Crystal, Case, Theory, Remark, Result
self-supporting (101)-cut sheet of tetragonal anatase (I41/amd) TiO₂ made up of 6 layers of cations, "2×1 cell, bare, doped with 1 Be for Ti and 1 O vacancy per 39 Å² cell, dopants in the second cation layer", LDA on r²SCAN+rVV10 geometries, not checked against measurements, solution energy (taking up wurtzite BeO and giving off rutile TiO2) 2.163 eV per Be; change on doping in the vacuum-level step (face near the dopants minus far face) 0.51 eV
a free-standing (001) film of 6 cation layers cut from monoclinic (P21/c) Hf0.5Zr0.5O2, "Hf and Zr in alternate planes, 2×1 cell, bare, doped with 1 Be for Hf and 1 O vacancy per 53 Å² cell, dopants in the second cation layer at the face with the lower vacuum level before doping", PBEsol on r²SCAN+rVV10 geometries, not checked against measurements, solution energy (taking up wurtzite BeO and giving off monoclinic HfO2) 1.465 eV per Be; change on doping in the vacuum-level step (face with the higher vacuum level before doping minus face with the lower vacuum level before doping) -0.43 eV